Ti in place of Al at the Σ = 7 (321) symmetric tilt grain boundary (tilt axis [-111]) in CsCl-type NiAl (solute swapped for an Al atom 3.6 Å from the plane of the boundary, one per 0.92 nm² of boundary area) was studied in r²SCAN (remark: not checked against measurements), where its segregation energy from a substitutional site in bulk NiAl (negative if bound) equals -0.04 eV.